Simulation summary

Within vdW-DF, La(Mg)^{0} in La2MgGe2 (P4/mbm) (30-atom cell, from the pure elements) (remark: doubtful: it includes the strain energy of another functional's geometry) is found to have an E_form of 0.74 eV.

Within PBEsol, V(U)^{0} in Sn3U (P4/mmm) (32-atom cell, U-rich) is found to have an E_form of 0.89 eV.

V(H)^{0} (site 2 of 2) in PdCs2H4 (P42/mnm) (28-atom cell, from the pure elements) was studied in PBEsol, where its E_form equals 1.26 eV.

Within HSE06, Vac(V)^{0} in Ni4PdV (F-43m) (24-atom cell, from the pure elements) (remark: doubtful: it includes the strain energy of another functional's geometry) is found to have an E_form of 3.33 eV.

Within r2SCAN, V(Hf)^{0} in a sheet of ordered Hf0.5Zr0.5STe (36-atom cell, from the pure elements) is found to have an E_form of 6.51 eV.

V(Sr)^{0} (site 2 of 2) in SnTi2Sr3O9 (P-3m1) (30-atom cell, from the pure elements) was studied in revTPSS (remark: doubtful: it includes the strain energy of another functional's geometry), where its E_form equals 9.02 eV.

Within MACE-MPA-0 (machine-learned potential), V(Cu)^{0} (13-fold site) in Cu4BaAs2 (R-3m) (28-atom cell, from the pure elements) is found to have an E_form of 0.08 eV.

Within HSE06, Se(Ag)^{0} in SnAg4Se5 (I4/m) (40-atom cell, from the pure elements) (remark: doubtful: it includes the strain energy of another functional's geometry) is found to have an E_form of 0.71 eV.

V(Zn)^{0} in GaZnIr (P-62m) (27-atom cell, from the pure elements) was studied in MACE-MPA-0 (machine-learned potential), where its E_form equals 1.26 eV.

Within HSE06, Rh(Ge)^{0} in Al6RhGe2 (P31m) (54-atom cell, from the pure elements) (remark: doubtful: it includes the strain energy of another functional's geometry) is found to have an E_form of -2.67 eV.

Zn(Cd)^{0} (site 2 of 2) in ordered Mg0.25Cd0.5Zn0.25S (I-4) (32-atom cell, from the pure elements) was studied in vdW-DF-cx (remark: doubtful: it includes the strain energy of another functional's geometry), where its E_form equals -0.22 eV.

A neutral Rh vacancy (10-fold site) in Rh5Sn7 (I4mm) (36-atom cell, Sn-rich) was studied in rev-vdW-DF2 (remark: doubtful: it includes the strain energy of another functional's geometry), where its E_form equals 0.34 eV.